Computed values

crystal, symmetry, system, method, computed gap between filled and empty levels [eV]
CdIn11Ga4As12Sb4, Cm, -, r²SCAN-L, 0.000
In3GaP4, Pmm2, "neutral P interstitial, 32-atom cell", PBEsol, 0.000